First-principles data

Compound; Case; Method; Remark; Result
the gas-phase protolysis SiHCl2OCH3 + CH3OH → SiCl2(OCH3)2 + H2; -; CCSD(T)//ωB97X-D3(BJ); the same calculation in ωB97M-V missed its lab check on activation energies; enthalpy barrier at 298 K with respect to the free reactants on the singlet potential energy surface 120.4 kJ/mol
gas-phase ligand-exchange reaction SiCl2(CH2CH3)2 + Zn(C2H5)2 → SiCl(CH2CH3)3 + Zn(C2H5)Cl; -; r2SCAN-D4//ωB97X-D3(BJ); not checked against measurements; enthalpy barrier at 298 K with respect to the free reactants on the singlet potential energy surface 105.3 kJ/mol
gas-phase proton-transfer reaction HfI4 + H2O2 → Hf(OOH)I3 + HI; -; ωB97M-V//ωB97X-D3(BJ); this method missed its lab check on activation energies; enthalpy barrier at 298 K with respect to the free reactants on the singlet potential energy surface -1.5 kJ/mol
gas-phase proton-transfer reaction SiH2Cl2 + CH3CH2OH → SiH2ClOCH2CH3 + HCl; -; CCSD(T)//ωB97X-D3(BJ); "the same calculation in ωB97M-V missed its lab check on activation energies; part of the path wasn't followed, so the barrier may be higher"; enthalpy barrier at 298 K with respect to the free reactants on the singlet potential energy surface 34.3 kJ/mol
gas-phase ligand-exchange reaction WOF4 + SiCl(CH3)3 → WOClF3 + SiF(CH3)3; -; ωB97M-V//ωB97X-D3(BJ); not checked against measurements; enthalpy barrier at 298 K with respect to the free reactants on the singlet potential energy surface 51.8 kJ/mol
bimolecular oxidative-addition reaction between RhCl(CO)(g) and H2S(g) producing RhH(SH)Cl(CO)(g); -; r2SCAN-D4//ωB97X-D3(BJ); the same calculation in ωB97M-V missed its lab check on activation energies; enthalpy barrier at 298 K with respect to the free reactants on the triplet potential energy surface -4.3 kJ/mol
the gas-phase abstraction Cu(acac)2 + O → Cu(CH3C(O)CHC(CH2)O)(acac) + OH; acac: acetylacetonate; PW6B95-D3(BJ)//ωB97X-D3(BJ); the same calculation in ωB97M-V missed its lab check on activation energies; enthalpy of activation at 298 K relative to the separated reactants on the quartet path 6.2 kJ/mol
the gas-phase silylation MoBr4 + Si2Cl6 → Mo(SiCl3)Br3 + SiBrCl3; -; PBE0-D3(BJ)//ωB97X-D3(BJ); not checked against measurements; enthalpy barrier at 298 K with respect to the free reactants on the triplet potential energy surface 158.4 kJ/mol